Calculated properties

[LC-ωPBE-D3(BJ)/SMD//B3LYP-D4 with no outer waters and a literature proton hydration energy] ionic dissociation of H2CO3 in liquid H2O yielding HCO3⁻ + H⁺, ligand, in any protonation state: carbonate (remark: the same calculation in ωB97M-V/SMD missed its lab check; the method's mean absolute error on like measurements is 3.8 log units): pK_a at 25 °C = 4.3
[ωB97X-D3(BJ)] gaseous HfClBr⁺, doublet, cation of: bromochlorohafnium: Hirshfeld charge of the hafnium atom = 0.99 e, Hirshfeld charge of the chlorine atom = -0.03 e, Hirshfeld charge of the bromine atom = 0.03 e, Hf Hirshfeld spin population = 0.97, Cl Hirshfeld spin population = 0.01, Br Hirshfeld spin population = 0.01
[PBEsol + Landauer transport] the Σ41 (443)[1-10] symmetric tilt grain boundary in fcc Al (remark: the same calculation in r2SCAN missed its lab check): specific resistance (resistance × area) = 0.280 fΩ m², mean probability of electron backscattering at the interface = 29.2 %, Landauer–Büttiker conductance per unit area = 1.041 ×10¹⁵ S/m²
[r2SCAN on r2SCAN+rVV10 geometries] amorphous InGaZnO4 with 6.9 OH per nm², N atom (bonded to 2 H and N; accepting an H bond from O) of intact adsorbed N2H4, coverage 0.86 per nm² (remark: one small patch, and a learned potential made the glass; the surface is metastable, as it has a lower form): ground-state Bader charge of N = -0.80 e, final-state Bader charge of N, including the core-hole charge = -0.92 e, core-hole-induced increase in the adsorbate's Bader electron count (overestimates CT) = 0.22
[PBEsol ΔSCF on r2SCAN+rVV10 geometries] hydroxylated α-Al2O3(0001) slab carrying 15.3 bridging OH groups per square nanometer of surface, surface O atom (bonded to 2 Al, and to Si of the adsorbate; 0.1 Å above the adsorbate-free surface's top heavy atom; one of 2 alike) beside the adsorbed product of the step O-H* + O-SiHCl2* → (O)2SiHCl* + HCl (earlier: SiHCl3 binds at O-H and loses Cl as HCl), adsorbate coverage of 0.73 per nm² (remark: its lab check passed, but had no case like this; the product may have lower forms): O 1s XPS peak position on a binding-energy scale zeroed at the adsorbate-free surface's vacuum level and calibrated with one measured line = 535.06 eV, O 1s core-level shift with respect to the substrate line = 0.72 eV
[PBE0-D3(BJ)] gas-phase reaction SiH(NMe2)3 → SiH(NMe2)2 + NMe2 (remark: not checked against measurements): bond dissociation enthalpy at 298 K = 381.2 kJ mol⁻¹, reaction entropy at a temperature of 298 K and a pressure of 1 bar = 208 J/(mol K)
[r2SCAN on r2SCAN+rVV10 geometries] bare AlN(10-10), F atom (in F3S; bonded to S; one of 3 alike) of reacted SF6 (split into F3S (on N) and 3 × F (on Al)), coverage 1.08 per nm² (remark: other products may be lower; less sure, as electrons probably drifted into a level that the hole pulls down): final-state Bader charge of F, including the core-hole charge = 0.01 e, core-hole-induced increase in the adsorbate's Bader electron count (overestimates CT) = 0.54
[LDA] polar orthorhombic (Pca21) ZrO2 with Sr on 3.12% of the cation sites and compensating vacancies on 1.56% of the O sites, (111) film at +3% biaxial strain, one quasi-random Zr31SrO63 cell, single domain, axis 1 the long one and 3 along the polarization as counted from fluorite (remark: not checked against measurements): C44 = 62 GPa, C55 = 30 GPa, C66 = 66 GPa